Computed values

Ba₃GeO₂S₃ (space group No. 35) was studied in r2SCAN (remark: doubtful: the cell and its end members may not have kept one structure), where its energy of mixing from Ba3GeO5 and Ba3GeS5 in the P-43m structure equals 6.242 meV/atom.